First-principles data

crystal	system	functional	remark	result
substrate-free Hf0.5Zr0.5O2 film with a thickness of 6 cation layers, cut parallel to the (010) plane of the polar Pca21 crystal	polar axis: c, ordering: alternate Hf and Zr planes, adsorbate loading per face: 2 HF per 27 Å²	r²SCAN+rVV10	not checked against measurements	interlayer spacing between cation layers 1 and 2 (numbered from the surface, averaged over both faces) 2.313 Å; interlayer spacing between cation layers 2 and 3 (numbered from the surface, averaged over both faces) 2.697 Å; interlayer spacing between cation layers 3 and 4 (numbered from the surface, averaged over both faces) 2.337 Å
a free-standing (100) film of 8 cation layers cut from tetragonal (P42/nmc) HfO2	indexed on a 3.6 × 3.6 × 5.2 Å cell, with 2 H2O taken up on each face per 37 Å² cell	r²SCAN+rVV10	not checked against measurements	interlayer spacing between cation layers 1 and 2 (numbered from the surface, averaged over both faces) 1.481 Å; interlayer spacing between cation layers 2 and 3 (numbered from the surface, averaged over both faces) 1.995 Å; interlayer spacing between cation layers 3 and 4 (numbered from the surface, averaged over both faces) 1.670 Å; interlayer spacing between cation layers 4 and 5 (numbered from the surface, averaged over both faces) 1.885 Å
a free-standing (-111) film of 5 cation layers cut from monoclinic (P21/c) ZrO2	with 4 × (O added as a peroxide) on each face per 44 Å² cell	r²SCAN+rVV10	not checked against measurements	interlayer spacing between cation layers 1 and 2 (numbered from the surface, averaged over both faces) 3.179 Å; interlayer spacing between cation layers 2 and 3 (numbered from the surface, averaged over both faces) 3.154 Å